| Compound | Space group | Method | Energy above hull [meV/atom] | Cohesive energy [eV/atom] | Density [g/cm³] | Formation energy with spin-orbit coupling [eV/atom] |
|---|---|---|---|---|---|---|
| Li2ZnI3Br | Pmn21 | r²SCAN+rVV10 | 28 | 2.68 | 3.97 | -1.134 |